Computed values

Compound & Space group & System & Theory & Remark & Result \\
\hline
triclinic K$_{2}$TiSi$_{6}$O$_{15}$ & #2 & electrons & r2SCAN+SOC & The electrons are so heavy that they may hop rather than move in bands, which the calculation assumes & absolute Seebeck coefficient S(T = 300 K) at doping level N = 1e+18 cm⁻³ -748 uV/K; absolute Seebeck coefficient S(T = 300 K) at doping level N = 1e+19 cm⁻³ -550 uV/K; absolute Seebeck coefficient S(T = 300 K) at doping level N = 1e+20 cm⁻³ -351 uV/K; absolute Seebeck coefficient S(T = 300 K) at doping level N = 1e+21 cm⁻³ -146 uV/K \\
hexagonal Bi(BF$_{4}$)$_{3}$ & #176 & electrons & HSE06+SOC & The electrons are so heavy that they may hop rather than move in bands, which the calculation assumes & absolute Seebeck coefficient S(T = 900 K) at doping level N = 1e+18 cm⁻³ -789 uV/K; absolute Seebeck coefficient S(T = 900 K) at doping level N = 1e+19 cm⁻³ -590 uV/K; absolute Seebeck coefficient S(T = 900 K) at doping level N = 1e+20 cm⁻³ -391 uV/K; absolute Seebeck coefficient S(T = 900 K) at doping level N = 1e+21 cm⁻³ -184 uV/K \\